First-principles data

| Compound | Space group | Method | Result |
|---|---|---|---|
| Pd3Bi2O2 | R-3m | SevenNet-l3i5 (machine-learned potential) | shear modulus (Hill average) 21.71 GPa; Young's modulus (Hill average) 60.08 GPa; elastic constant C11 117.1 GPa; elastic constant C12 84.21 GPa; elastic constant C13 67.93 GPa; elastic constant C33 107.5 GPa |
| In2Ga3AlP6 | Cm, #8 | GFN1-xTB (tight binding) | shear modulus (Hill average) 34.76 GPa; Young's modulus (Hill average) 89.78 GPa |